DFT results

1. americium oxybromide, sheet, ε_biax = +2.25% in plane: PBEsol+U electron affinity 4.9 eV
2. tin selenide, sheet, ε_biax = +6% in plane: r²SCAN (remark: doubtful: it relaxed to a cell whose proportions differ from the given one's by over 8%) electron affinity 3.5 eV
3. In2BrI, sheet: MS2 (remark: doubtful) electron affinity 4.9 eV
4. WMoO6, sheet: LDA (remark: doubtful) electron affinity 7.0 eV
5. MgI2, sheet: MS2 electron affinity 2.5 eV
6. ScGeBiTe4, sheet, +1.5% biaxial strain in its plane: mTASK (remark: doubtful) electron affinity 4.8 eV
7. USbAsO6, sheet, +2% biaxial strain in its plane: r²SCAN+D3(BJ)+SOC (remark: doubtful) electron affinity 4.5 eV
8. Hg6TeS3Se2, sheet, ε_biax = +0.8% in plane: r²SCAN (remark: doubtful) electron affinity 4.9 eV
9. Pb2SeTe, sheet, at the lattice parameters of Sn2SeTe: sX-LDA (remark: doubtful) electron affinity 3.6 eV
10. CdSnSeTe, sheet, ε_biax = +2% in plane: WC (remark: doubtful) electron affinity 4.7 eV
11. cesium oxide, sheet: WC electron affinity 1.0 eV
12. Mo2S3Te, sheet: r²SCAN (remark: doubtful) electron affinity 4.7 eV
13. indium monosulfide, sheet: r²SCAN electron affinity 4.4 eV
14. Hf4ZrSe10, sheet, ε_biax = +3% in plane: HISS+SOC electron affinity 4.7 eV
15. silver fluoride, sheet, ε_biax = +1% in plane: HSE06 electron affinity 4.9 eV
16. chromium thiophosphate, sheet: HSE06 electron affinity 4.4 eV